DFT results

compound; symmetry; case; theory; remark; result
HCN molecule in water; -; "singlet, protonated at C; ligand, in any protonation state: cyanide"; B3LYP-D4/C-PCM with no outer waters; -; zero-point energy 43.0 kJ/mol
4H-carborundum; P6_3mc, hexagonal; H–Al defect pair (H_i–Al_Si), 4H polytype, charge -1, spin 1/2, on the quasi-cubic site of Si, about Cs symmetry, nucleus: C with 3 Si at 1.85 to 1.87 Å, 1 Al at 1.99 Å and 1 H at 2.06 Å, 2.06 Å from the atom with the most spin, mean of 2 alike; r2SCAN on HSE06 geometries; "this charge is never the stable one; in a test radical the isotropic part was over 25% off the all-electron value"; "isotropic ¹³C hyperfine coupling a 40.4 MHz; axial ¹³C hyperfine coupling b (A∥ = a + 2b) 5.67 MHz"
Si-O bond breaking by HF2⁻ (aqueous, SiO_xN_y cluster model Si(NH2)(OH)2-OSiH3); -; associative pathway, 3 additional explicit waters, etchant concentration 1 mol/L; DLPNO-CCSD(T)/CBS//B3LYP-D4 plus ωB97M-V/SMD solvation; "this method missed its lab check; probably overstates the barrier, as another protonated group would leave first"; "Gibbs energy barrier at 25 °C (largest rise from the reactants or any minimum reached first) 62.4 kJ/mol; log10 of the Eyring rate per bond in s⁻¹ (25 °C, 1 mol/L of etchant) 1.9"
gas-phase reaction Ru(C2H5)Cp(CO)2 → RuHCp(CO)2 + C2H4; -; -; ωB97M(2)//PBE0-D3(BJ); not checked against measurements; reaction enthalpy at 298 K 67.8 kJ/mol
a-HfO2 (6.7 OH/nm²); -; reaction O-H* + Ru(cymene)(chd) → O-Ru(cymene)(chd·H)* (Ru(cymene)(chd) = (1,3-cyclohexadiene)(p-cymene)ruthenium), 1.19 nm² supercell, gas pressure 10 Pa; transition-state theory on ωB97M-V//r2SCAN+rVV10; "r2SCAN+rVV10 missed its lab check on sticking probabilities; a lower path may exist; one patch of a glass that a learned potential made"; "Arrhenius activation energy of the reaction from the adsorbed state (250 °C) 1.20 eV; log10 of the rate constant of the reaction from the adsorbed state in s⁻¹ (250 °C) 0.4; log10 of the reverse rate constant in s⁻¹ (250 °C) 7.3; log10 of the forward rate per site in s⁻¹, ignoring the reverse reaction (250 °C) 0.1"
C2H4 adsorbed on bare rutile-phase SnO2(110); -; molecular adsorption, coverage 0.78 nm⁻²; rev-vdW-DF2//r2SCAN+rVV10; depends on the slab's thickness; adsorption energy (negative if bound) -1.45 eV
aqueous-phase scission of the indium–antimony bond in InCl2(H2O)-SbH2 (a molecular model for InSb) by H3PO4; -; 3 additional explicit waters, etchant concentration 1 mol/L, via initial coordination of the entering group to the metal; PBE0-D3(BJ)/SMD//B3LYP-D4; "this method missed its lab check; includes the metal's uptake of water; the metal may hold too few waters"; "Gibbs energy of the reactant complex relative to the separated reactants (25 °C) 10.3 kJ/mol; Gibbs energy of the first transition state relative to the separated reactants (In-O forms, 25 °C) 15.5 kJ/mol; Gibbs energy of the first intermediate relative to the separated reactants (with the bond whole and a new group other than water on the metal, 25 °C) -17.1 kJ/mol; Gibbs energy of the second transition state relative to the separated reactants (2 H transfers, 25 °C) 82.8 kJ/mol; Gibbs energy of the second intermediate relative to the separated reactants (with the bond whole and a new group other than water on the metal, 25 °C) 46.4 kJ/mol; Gibbs energy of the third transition state relative to the separated reactants (In-Sb breaks, 25 °C) 57.3 kJ/mol"
the gas-phase reaction SnEt4 + NH3 → SnEt3(NH2) + C2H6; -; -; transition-state theory on PBE0-D3(BJ); "not checked against measurements; the barrier from the reactants' complex may be much higher"; "log10 of the rate per molecule in s⁻¹ under 100 Pa of the co-reactant (200 °C) -15.0; log10 of the rate per molecule in s⁻¹ under 100 Pa of the co-reactant (300 °C) -11.9; log10 of the rate per molecule in s⁻¹ under 100 Pa of the co-reactant (400 °C) -9.6"
clean NiSi(010) surface (indexed in Pnma with b as the shortest axis); -; "surface Si atom (bonded to 4 Ni and Si, and to Mo of the adsorbate; level with the adsorbate-free surface's top heavy atom) beside reacted Mo(CO)6 (split into C5MoO5 (on Ni and Si) and CO (on Ni)), adsorbate coverage of 0.89 per nm²"; r2SCAN+rVV10; "the thin slab distorts; the surface is metastable, as it has a lower form; other products may be lower"; "shortest bond length Si-Ni 2.27 Å; longest bond length Si-Ni 2.39 Å; bond length Si-Si 2.46 Å; bond length Si-Mo (to the adsorbate) 2.59 Å"
adlayer of chd on Al-terminated RuAl(100); -; 1.61 nm² cell, chd: 1,3-cyclohexadiene; rev-vdW-DF2; not checked against measurements; "mean adsorption energy per adsorbate (negative if bound) (0.6 per nm²) -1.76 eV; mean adsorption energy per adsorbate (negative if bound) (1.2 per nm²) -1.80 eV; mean adsorption energy per adsorbate (negative if bound) (1.9 per nm²) -1.80 eV; mean adsorption energy per adsorbate (negative if bound) (2.5 per nm²) -1.80 eV"
H2O(a) + Cl(a) → HCl(a) + OH(a) on NbSi2(10-12) (Si-terminated); -; -; harmonic transition-state theory on r2SCAN+rVV10//rev-vdW-DF2; the same calculation in rev-vdW-DF2 missed its lab check on barriers; "log10 of the forward rate constant in s⁻¹ (200 °C, per site at unit coverages) 5.8; log10 of the forward rate constant in s⁻¹ (300 °C, per site at unit coverages) 6.7; log10 of the forward rate constant in s⁻¹ (400 °C, per site at unit coverages) 7.4; log10 of the backward rate constant in s⁻¹ (300 °C, per site at unit coverages) 9.9"
O vacancy decorated with NH near the interface of amorphous Al2O3 on amorphous InGaZn4O7; -; at a depth of 0.2 Å in amorphous Al2O3 from interface 1; r2SCAN; "one site in one model; one charge is only metastable; the passivant doesn't stay bonded at the defect; the same calculation in HSE06 missed its lab check"; "transition level above valence band of amorphous InGaZn4O7 (0/-1) 4.25 eV; transition level above valence band of amorphous InGaZn4O7 (0/-2) 2.85 eV"
α-cristobalite SiO2(101) with 4.9 F per nm² and adsorbed WF6; -; molecular adsorption, coverage 0.61 nm⁻²; RPBE-D3//r2SCAN+rVV10; not checked against measurements; adsorption energy (negative if bound) -0.27 eV
hafnium zirconate; Cmmm, orthorhombic; Ti in an interstitial position (Ti_i); r2SCAN; "the spin is unsure; a lower state may be missing"; "local moment on the Ti atom (charge +3, in its PAW sphere) 0.66 μB; local moment on the Ti atom (charge +1, in its PAW sphere) 0.70 μB; local moment on the Ti atom (charge -1, in its PAW sphere) 0.52 μB"
gaseous Fe(acac)2⁻; -; quartet, anion of: bis(acetylacetonato)iron; ωB97X-D3(BJ); -; "shortest Fe-O distance (center to ligand) 1.907 Å; longest Fe-O distance (center to ligand) 2.108 Å; smallest O-Fe-O angle 86 degrees; largest O-Fe-O angle 117 degrees"
the reaction Co(iPr-amd)2(g) + 2 SiH2Cl2(g) → CoSi2(s) + 2 CH3CCH(g) + 4 CH3CN(g) + C2H4(g) + 5 H2(g) + 4 HCl(g); -; iPr-amd: N,N'-diisopropylacetamidinate; rev-vdW-DF2; this method missed its lab check, putting depositions too far uphill; "electronic reaction energy 11.77 eV; reaction free energy with each gas at 1 bar (200 °C) 0.87 eV; reaction free energy with each gas at 1 bar (300 °C) -1.04 eV; reaction free energy with each gas at 1 bar (400 °C) -2.95 eV"